{"compound": "amorphous InGaZnO₄ cooled from the melt at 270 K/ps", "system": "12 non-hydroxyl O atoms (those within 4 Å of the defect) at interstitial H (charge -1; as a hydroxyl; nearest metals Zn at 2.5 Å, In at 2.5 Å, In at 2.7 Å, Zn at 2.7 Å and Zn at 2.8 Å)", "method": "r²SCAN", "remark": "not checked against measurements; a learned potential made the glass; the structure isn't a minimum in HSE06; it may ionize in a larger cell; metals trap two of the electrons, and in HSE06 such forms are almost never as stable as charge +1; includes a lasting rearrangement of the glass; without the cell's charged background, about 0.2 eV higher per unit of positive charge", "mean O 1s binding energy shift in the initial-state approximation, relative to the same atoms without the defect [eV]": 0.00}